First-principles data

HSE06 hybrid DFT predicts that ZrGeO4 (I41md) has an E_form of -2.52 eV per atom.
DFT (PBEsol) predicts that YSH (P63/mmc) has an E_form of -1.65 eV per atom.
BEEF-vdW predicts that 1T-MnO2 (P-3m1) has an E_form of -1.68 eV per atom. Experimentally, MnO2 (pyrolusite, P42/mnm) has a formation enthalpy of -520 kJ/mol (298 K).
MACE-MPA-0 (machine-learned potential) predicts that tetragonal AlCu3 (No. 139) has an E_form of -0.19 eV per atom. Experiment gives AlCu3 (phase not stated) a formation enthalpy of -16.8 kcal/mol (298 K).